Computed values

Within r²SCAN+rVV10, one Sc atom on free-standing graphene with a 21.8° tilt boundary of pentagons and heptagons (where it lands) (remark: the spin state depends on the k-mesh) is found to have a m_Hirshfeld(Sc) of 0.69 μ_B and a total spin moment M_tot of 1 μ_B.